Compound, Symmetry, System, Theory, Remark, Result
Fe5PtPdNi3, P4mm, -, PET-OMat-S (machine-learned potential), -, bulk modulus 139 GPa
Ba2NH, R3m, "point defect v_Ba[0] (site 1 of 2), relative to the pure elements, supercell of 28 atoms", MACE-MPA-0 (machine-learned potential), -, defect formation energy 2.0 eV
Au2AgZn, P4/mmm, "(110) surface, 8.5 Å film", HSE, -, density of states within about 0.2 eV of the Fermi level 0.226 states/eV per atom
NbHf4C2N3, Cm, -, r2SCAN+D3(BJ), -, density of states within about 0.2 eV of the Fermi level 0.271 states/eV per atom
VTaGe, Pnma, "(010) surface plane, thickness t = 6.8 Å", MGGAC, -, density of states within about 0.2 eV of the Fermi level 0.578 states/eV per atom
PbLiCsSe2, -, "(001)-oriented slab, thickness t ≈ 10 Å (ordered-cell indices), Tl substitution at the outermost Cs sites", r²SCAN, -, ionization energy 4.9 eV
AuSn5P4, I4/mmm, "(100) surface, 7.8 Å film", LDA, doubtful, density of states within about 0.2 eV of the Fermi level 0.399 states/eV per atom
Mo2WS3Te3, Cm, "nanosheet, 1 monolayer", r2SCAN+D3(BJ), doubtful, electron affinity 4.8 eV